The (10-10) surface of EuCdSn (P63mc) (4.2 Å film) was studied in HSE, where its E$_{vac}$ − E$_{F}$ equals 3.6 eV.
Within r²SCAN+D3(BJ)+SOC, the C$_\text{i}^{×}$ defect in Ge$_{2}$SiC (Pm, no. 6) (calculated in a cell of 24 atoms) is found to have an average DOS within approximately ±0.4 eV of the Fermi level of 0.104 states/eV per atom.
Within GFN1-xTB (tight binding), the S$_\text{Se}^{×}$ defect (site 2 of 5) in a sheet of NbMo$_{2}$SSe$_{5}$ (calculated in a cell of 27 atoms) is found to have an average DOS within approximately ±0.4 eV of the Fermi level of 0.622 states/eV per atom.
Au substituting for Ag (site 6 of 6) in Ag2Cu (P3m1) (1 in 24) was studied in HISS, where its average DOS within approximately ±0.4 eV of the Fermi level equals 0.215 states/eV per atom.
Within HISS, the (100) face of K$_{2}$CdCl$_{4}$ (C2/m, no. 12) (film thickness 11.5 Å) is found to have a calculated E$_{gap}$ of 5.7 eV.
La$_{2}$ZrRh$_{4}$Sb$_{3}$ (P-4m2, no. 115) was studied in HISS, where its average DOS within approximately ±0.4 eV of the Fermi level equals 0.490 states/eV per atom.
Within HSE, the (100) surface of ZnO (Pnma) (8.5 Å film) is found to have a calculated E$_{gap}$ of 2.8 eV. Measurements on bulk ZnO (phase not stated) find a band gap of 3.37 eV (intrinsic ZnO).
Within r²SCAN, the (10-10) face of TaZn$_{3}$ (P6$_{3}$/mmc, no. 194) (film thickness 11.9 Å) is found to have a surface energy of 2.0 J/m^2.
A sheet of Sn2NiF6 (P-3) (1 layer) was studied in r²SCAN+rVV10, where its average nearest-neighbor distance ⟨d$_{NN}$⟩ equals 2.064 Å, its distance between the outermost atomic planes equals 1.754 Å and its lattice parameter a equals 5.817 Å.
I substituting for Te in Cd5S2Se2Te (Cm) (1 in 4) was studied in HSE (remark: doubtful), where its substitutional energy equals 0.8 eV.
The (100) surface of RuIr4 (I4/m) (15.1 Å film) was studied in r²SCAN, where its surface energy equals 3.5 J/m^2.
The (11-20) face of Co$_{3}$Cu (R-3m, no. 166) (film thickness 3.7 Å) was studied in HSE (remark: doubtful: the cells may be in different spin or electronic states, so their differences needn't come from the stated change), where its E$_{vac}$ − E$_{F}$ equals 4.1 eV.
The Co$_\text{Ir}$ defect in BaIr$_{2}$In$_{9}$ (P6/mmm, no. 191) (site fraction 1/4) was studied in GGA-PBEsol, where its average DOS within approximately ±0.4 eV of the Fermi level equals 0.285 states/eV per atom.
Ti$_{3}$Cr$_{2}$N$_{5}$ (Immm, no. 71) was studied in r²SCAN, where its formation energy equals -1.5 eV/atom.
Within r²SCAN+rVV10, the v$_\text{Sb}^{×}$ defect (site 6 of 8) in ordered In$_{0.625}$Al$_{0.375}$Sb (Cm, no. 8) (48-atom supercell, referenced to the pure elements) (remark: doubtful: it includes the strain energy of another functional's geometry) is found to have a formation energy E$_{f}$ of 2.5 eV.
Within PET-MAD-S 1.6 (machine-learned potential), the I$_\text{S}$ defect in HfSnS$_{2}$Te$_{2}$ (P-3m1, no. 164) (site fraction 1/8) (remark: doubtful: it includes the strain energy of another functional's geometry) is found to have a substitutional energy of 0.4 eV.